| crystal | symmetry | system | method | remark | result |
|---|---|---|---|---|---|
| NTa | P-62m | solute Pt atoms, chemical potentials bounded by the elemental phases or spontaneous vacancy formation, competing compounds not considered | DFT (r2SCAN) | not checked against measurements; may not be converged with the cell's size; this route is in doubt | equilibrium activation energy of diffusion as an interstitial, from its most stable site (Ta-rich) 6.74 eV; equilibrium activation energy of diffusion as an interstitial, from its most stable site (N-rich) 9.44 eV |
| H-covered diamond(001)-2×1 | - | reaction NH2(g) + H* → NH3(g) (abstraction by a radical) at a surface C atom, 1.01 nm² cell | HSE06-D3(BJ)//r2SCAN+rVV10 with a CCSD(T) cluster correction | not checked against measurements | adsorption energy before reaction (negative if bound) -0.11 eV; reaction energy (from the separated reactants to the separated products) -0.13 eV; reaction energy (from the separated reactants to the adsorbed products, before desorption) -0.33 eV; desorption energy of the gaseous product 0.21 eV |
| the reaction Ir(EtCp)(chd)* → Ir(cyclo[CH2CHCHCHCHCH])(EtCp)* + H* on Ir(211) | - | chd: 1,3-cyclohexadiene | harmonic transition-state theory on r2SCAN+rVV10//rev-vdW-DF2 | the same calculation in rev-vdW-DF2 missed its lab check on barriers; an adsorbate's ring lies on the surface, and has nearly left its metal; DFT didn't follow the whole path | log10 of the forward rate constant in s⁻¹ (200 °C) 11.1; log10 of the forward rate constant in s⁻¹ (300 °C) 11.4; log10 of the forward rate constant in s⁻¹ (400 °C) 11.6; log10 of the backward rate constant in s⁻¹ (300 °C, per site at unit coverages) -2.3 |
| MoO2Cl2 adsorbed on bare ZrN(100) | - | coverage 0.73 per nm², intact | vdW-DF2 | the same calculation in r2SCAN+rVV10 missed its lab check | adsorption energy (negative if bound) -5.64 eV |